wurtzite gallium nitride in #186, phosphorus–arsenic defect pair (P_N–As_N), in its lowest form at each charge / HSE06 hybrid DFT (remark: not checked against measurements) / lowest principal value of the elastic dipole tensor for q = +2, E_F = E_VBM (positive = expansive) 20.8 eV / elastic dipole P_mid (intermediate eigenvalue, positive for outward expansion of the crystal), charge +2, E_F = VBM 43.4 eV / maximum eigenvalue of the elastic dipole tensor P_ij for q = +2 and E_F = E_VBM (positive = expansive) 46.6 eV
diamond-cubic Ge in Fd-3m, Hg on Ge's site, in its lowest form at each charge / HSE06 hybrid DFT / lowest principal value of the elastic dipole tensor for q = -1, E_F = E_VBM (positive = expansive) -0.1 eV / elastic dipole P_mid (intermediate eigenvalue, positive for outward expansion of the crystal), charge -1, E_F = VBM 7.4 eV / maximum eigenvalue of the elastic dipole tensor P_ij for q = -1 and E_F = E_VBM (positive = expansive) 7.4 eV
zinc blende gallium arsenide, tantalum interstitial (Ta_i), in its lowest form at each charge / DD-r2SCAN / lowest principal value of the elastic dipole tensor for q = +1, E_F = E_VBM (positive = expansive) 5.0 eV / elastic dipole P_mid (intermediate eigenvalue, positive for outward expansion of the crystal), charge +1, E_F = VBM 7.7 eV / maximum eigenvalue of the elastic dipole tensor P_ij for q = +1 and E_F = E_VBM (positive = expansive) 7.7 eV
4H-silicon carbide, sulfur–beryllium defect pair (S_C–Be_Si), in its lowest form at each charge / HSE06 hybrid DFT (remark: not checked against measurements) / P_min (q = 0), lowest principal value of the elastic dipole tensor P_ij (P > 0 for expansion) 9.0 eV / middle principal value of the elastic dipole tensor P_ij at q = 0 (positive = expands the crystal) 9.7 eV / largest eigenvalue of the defect force-dipole tensor at charge 0 (positive when the defect expands the lattice) 9.9 eV